We ran r2SCAN+rVV10 on XeF2 on the bare (101) surface of anatase TiO2 (coverage 0.86 per nm², intact) (remark: at best metastable, as a reacted form is lower in r2SCAN+rVV10) and found that its length of the shortest adsorbate-to-surface F-Ti bond is 2.17 Å and its largest change in xenon-fluorine bond length on adsorption is 0.081 Å.

When Ta(CH3OH)(CH3O)2(NH2) adsorbed on N-terminated ε-TaN(10-11) is calculated with r2SCAN+rVV10//rev-vdW-DF2 (remark: the same calculation in rev-vdW-DF2 missed its lab check), the formation energy relative to Ta(s), CH4(g), H2O(g), NH3(g) and H2(g) is -2.55 eV.

We ran optB88-vdW//rev-vdW-DF2 on TiI on Si-precovered (8.8 nm⁻²), Si-terminated C54-TiSi2(111) (1.36 nm² cell) (remark: the same calculation in rev-vdW-DF2 missed its lab check on clean surfaces) and found that its formation energy referenced to solid Ti and gas-phase HI and H2 is -2.54 eV and its adsorption energy relative to that on the clean surface (positive = destabilized) is -0.05 eV.

We ran HISS on a hydrogen–vacancy defect pair (H_i–V_O) in monoclinic Ga2O3 (on the O site with 3 Ga neighbours at a mean 1.91 Å, net spin 1 μB at charge +2 and 0 μB at charge +1, in a metastable form at charge +2) (remark: one charge is never the lowest (negative U); the pair isn't bound at some charges; such values missed their lab check) and found that its ħΩ (charge +2, +2/+1 configuration coordinate) is 32 meV, its E(q = +1, R_eq of q = +2) − E(q = +1, R_eq of q = +1) is 1.58 eV, its Huang–Rhys S of the final charge state +1 after a vertical transition at the geometry of charge state +2 is 38, its ħΩ (charge +1, +2/+1 configuration coordinate) is 37 meV and its emission FWHM at 0 K for electron capture in charge state +2 is 0.63 eV.